Calculated properties

Crystal  System  Theory  Remark  Result
a Ga vacancy with added 2 H near the interface of amorphous SiO2 on amorphous InGaZnO4  2.6 Å into the amorphous InGaZnO4 from interface 1  HISS  one site in one model; one charge is only metastable; the glass itself may hold the carrier; includes a wider rearrangement of the stack; the same calculation in HSE06 missed its lab check  (+2/+1) charge transition level above the VBM of amorphous InGaZnO4 -0.41 eV
defect complex of N_O and F near the interface of amorphous Al2O3 on amorphous InGaZnO4  6.5 Å deep in a-InGaZnO4, measured from interface 1  DFT-HSE06  one site in one model; a metastable level; the glass itself may hold the carrier; this method missed its lab check  (-1/-2) charge transition level above the VBM of amorphous InGaZnO4 1.84 eV